Calculated properties

PBEsol predicts that zincblende cadmium telluride in F$\bar{4}$3m (remark: doubtful) has a static dielectric constant of 12.7. Experiment gives it a static permittivity of 10.2 (zincblende, 300 K).

PBEsol gives thenardite (anhydrous sodium sulfate) in Fddd a static dielectric constant of 5.8. When it is measured, the static permittivity is 7.9 (298 K).

PBE gives rocksalt silver(I) bromide in Fm$\bar{3}$m a static dielectric constant of 16.7. Measurements on it find a static permittivity of 12.4 (bromirite).

PBE predicts that CuAu-ordered Al$_{0.5}$Ga$_{0.5}$As (remark: doubtful) has a static dielectric constant of 14.2.

LDA gives antiferrodistortive strontium titanium oxide (remark: doubtful) a static dielectric constant of 310.2. Experimentally, it has a static permittivity of 20000 (tetragonal perovskite, 4 K, low-temperature saturation value, quantum paraelectric).

PBE gives trigonal PbSbAsO$_6$ in P312 a static dielectric constant of 18.7.

PBEsol predicts that rhombohedral InAlO$_3$ in R3c has a static dielectric constant of 13.4.

PBEsol gives rock-salt LiCl in Fm-3m a static dielectric constant of 11.3. Measurements on it find a static permittivity of 11.12 (NaCl structure, 75 K).

PBEsol predicts that tetragonal Sc$_2$AsPO$_8$ in I$\bar{4}$m2 has a static dielectric constant of 13.0.

PBE gives wurtzite GaP in P63mc (remark: doubtful) a static dielectric constant of 12.5. Experimentally, GaP (zincblende, F-43m) has a static permittivity of 11 (300 K).

PBE gives monoclinic ordered Al$_{0.5}$In$_{0.5}$N in Cm a static dielectric constant of 11.3.

PBEsol predicts that orthorhombic MgCdZn$_2$O$_4$ in Amm2 (remark: doubtful) has a static dielectric constant of 9.5.

PBEsol gives monoclinic ordered Al$_{1.5}$Ga$_{0.5}$O$_3$ in Pm a static dielectric constant of 13.1.

PBEsol predicts that tetragonal AlGaB$_2$P$_4$ in P$\bar{4}$2m (remark: doubtful) has a static dielectric constant of 12.0.

LDA gives MgZnIn4O8 in F-43m a static dielectric constant of 10.1.

PBEsol predicts that orthorhombic CaPbTi$_2$O$_6$ in Pmm2 has a static dielectric constant of 28.5. In experiments on Ca0.50Pb0.50TiO3 (alloy), the static permittivity is 525 (298 K, approximate, ~80 nm thick polycrystalline film).

PBEsol gives monoclinic Cu$_4$In$_3$AlO$_8$ in P2/m (remark: doubtful) a static dielectric constant of 9.4.

PBEsol predicts that zinc-blende AlP in F-43m has a static dielectric constant of 10.5. When AlP (F-43m) is measured, the static permittivity is 9.8 (300 K).

PBE predicts that half-Heusler TiNiSi (remark: doubtful) has a static dielectric constant of 28.1.

PBE predicts that cubic Li$_4$Zn$_4$As$_3$P in P$\bar{4}$3m (remark: doubtful) has a static dielectric constant of 19.2.

PBEsol predicts that rhombohedral barium titanium oxide has a static dielectric constant of 63.2. In experiments on it, the static permittivity is 500 (trigonal, 173 to 203 K, approximate, below 1e8 Hz).

PBEsol predicts that trigonal AlGaI$_6$O$_{18}$ in P3 has a static dielectric constant of 10.0.

PBEsol gives corundum-type lutetium(III) sulfide a static dielectric constant of 16.4.

PBEsol gives InGaAlN3 in P21 a static dielectric constant of 10.9.